crystal & symmetry & system & functional & remark & result \\
\hline
K1 Na1 Rb1 Sb1 & P63mc, #186 & - & DFT-LDA & - & orientationally averaged effective hole mass (harmonic average) 0.683 m_0 \\
Ag1 Sc1 Se2 & P-3m1, #164 & +1.5% biaxial strain in the (10-10) plane & HSE06 hybrid DFT & - & computed bandgap energy 1.49 eV \\
Cr4FeIr4 & Imm2 & - & DFT-LDA & doubtful: the average over energy may be far from the value at the Fermi level itself, and can even change the other way & electronic DOS in a window of about ±0.2 eV centered on the Fermi energy 1.226 states/eV per atom \\
C2H12Ga2N2 & P21/c & at 4 GPa & r2SCAN+D3(BJ) & - & lattice parameter a 4.757 Å; lattice parameter b 6.774 Å; c 9.412 Å; density 2.446 g/cm³; average nearest-neighbour interatomic distance 1.223 Å; shortest Ga–X distance (X in the first shell) 1.553 Å \\